compound, space group, case, functional, ¹⁴N Fermi contact hyperfine constant [MHz], nitrogen-14 anisotropic hyperfine parameter (A∥ − a)/2 [MHz], ¹⁴N nuclear quadrupole coupling constant [MHz], quadrupolar asymmetry parameter ηQ, net spin within the atom's Voronoi cell [electrons], s-projected spin magnetization within the atom's PAW sphere [electrons]
wurtzite aluminum nitride, "P6_3mc, hexagonal", "native nitrogen interstitial paired with zirconium on the aluminum site, charge +1, spin 1/2, about C1 symmetry, nucleus: N with 4 Al at 1.86 to 1.90 Å, 3.73 Å from the atom with the most spin", HSE06, 5.46, 1.44, -0.55, 0.27, 0.025, 0.002
wurtzite gallium(III) nitride, -, "gallium monovacancy paired with scandium on the gallium site, charge -2, spin 1/2, about C1 symmetry, nucleus: N with 3 Ga at 1.92 to 1.93 Å, with the most spin", HSE06, 38.1, 38.9, 4.15, 0.03, 0.854, 0.024